DFT results

DFT (r2SCAN) run on TaFe [Pm-3m], Nb at the Ta position (NbTa), sublattice concentration 1/16 finished: substitution energy = 0.2 eV
SevenNet-0+D3(BJ) (machine-learned potential) run on Si2Se, S at the Se position (SSe) in a sheet, sublattice concentration 1/16 finished: substitution energy = -0.4 eV
SevenNet-l3i5 (machine-learned potential) run on rock-salt zirconium nitride [Fm-3m], Se at the N position (SeN), sublattice concentration 1/27 finished: substitution energy = 3.3 eV
r2SCAN+D3(BJ) run on beta-GaSe [P63/mmc], Cr substituting for Ga, 1 in 16 (remark: doubtful) finished: substitution energy = 1.4 eV
BEEF-vdW run on SrRuIr2Ga4 [R-3m], Ba substituting for Sr, 1 in 4 (remark: doubtful: it includes the strain energy of another functional's geometry) finished: substitution energy = 0.3 eV
DFT (r2SCAN) run on hexagonal yttrium disilicide, Sb at the Y position (SbY), sublattice concentration 1/8 (remark: doubtful) finished: substitution energy = 4.7 eV
TPSS run on andalusite (Al2SiO5), In at the Al position (InAl) (6-fold site), sublattice concentration 1/8 (remark: doubtful: it includes the strain energy of another functional's geometry) finished: substitution energy = 4.6 eV
PET-OMat-S (machine-learned potential) run on alpha′-Ag3In [Pm-3m], Bi at the Ag position (BiAg), sublattice concentration 1/24 finished: substitution energy = 0.7 eV
DFT (PBEsol) run on Rh2NiGa3 [P4/mmm], Zn substituting for Ga (14-fold site), 1 in 12 finished: substitution energy = 0.1 eV
DFT (r2SCAN) run on Ge2As2Te5 [P-3m1], Nb substituting for As, 1 in 8 (remark: doubtful: it includes the strain energy of another functional's geometry) finished: substitution energy = -0.9 eV
hybrid DFT (HSE06) run on FeSi2 [P4/mmm], Ir substituting for Si, 1 in 16 finished: substitution energy = 0.6 eV
SevenNet-l3i5 (machine-learned potential) run on RhIrB2O6 [R-3], Pt substituting for Ir, 1 in 4 finished: substitution energy = 0.6 eV
optPBE-vdW run on PbZn3S4 [P-43m], Al at the Zn position (AlZn), sublattice concentration 1/12 (remark: doubtful: it includes the strain energy of another functional's geometry) finished: substitution energy = 0.2 eV
DFT (PBEsol) run on Mn5Si3-type Zr5Si3, Li at the Si position (LiSi), sublattice concentration 1/12 finished: substitution energy = 3.6 eV
BLYP+D3(BJ) run on Sr2ZnO3 [Pnma], Br at the O position (BrO) (site 1 of 3), sublattice concentration 1/24 (remark: doubtful: it includes the strain energy of another functional's geometry) finished: substitution energy = 4.2 eV
PET-OMat-S+D3(BJ) (machine-learned potential) run on SbAs3Te6 [P21/m], Pb substituting for As (site 1 of 3), 1 in 12 finished: substitution energy = -0.3 eV
DFT (r2SCAN) run on SrRh6GeAs3 [P-6m2], Sn at the As position (SnAs), sublattice concentration 1/9 finished: substitution energy = 0.6 eV
r2SCAN+D4 run on polonium tetraiodide [P-1], Se at the I position (SeI) (2-fold site), sublattice concentration 1/24 (remark: doubtful: it includes the strain energy of another functional's geometry) finished: substitution energy = 1.6 eV
hybrid DFT (HSE06) run on Sn2GeTe4 [P-1], Al at the Sn position (AlSn), sublattice concentration 1/10 finished: substitution energy = -0.6 eV
DFT (PBEsol) run on SrLa2HfO6 [R3], N substituting for O (next to 1 Hf, 2 La and 1 Sr), 1 in 18 finished: substitution energy = 5.5 eV
DFT (PBEsol) run on Au3Ag2Bi3 [P63/mcm], Zn at the Ag position (ZnAg), sublattice concentration 1/8 finished: substitution energy = 0.0 eV
DFT (PBEsol) run on Ta8Ge5 [R-3m], Si at the Ge position (SiGe) (12-fold site), sublattice concentration 1/10 finished: substitution energy = -0.4 eV
vdW-DF3-opt1 run on Ti3Nb3Si4 [Amm2], Hf at the Ti position (HfTi) (6-fold site), sublattice concentration 1/9 (remark: doubtful: it includes the strain energy of another functional's geometry) finished: substitution energy = 0.1 eV
DFT (PBEsol) run on beta-molybdenum disilicide [P6222], Au at the Si position (AuSi), sublattice concentration 1/18 (remark: doubtful) finished: substitution energy = 1.9 eV